[HSE] UCo2Ge2 (I4/mmm), +0.8% biaxial strain in the (001) plane: calculated E_gap = 0.0 eV; vs experimental value: unstrained UCo2Ge2 (LT, ThCr2Si2 type, I4/mmm): band gap = 0 eV (a metal, no gap)
[SG4] C16H4Cl4N4 (P-1, triclinic), at 2 GPa: calculated E_gap = 1.5 eV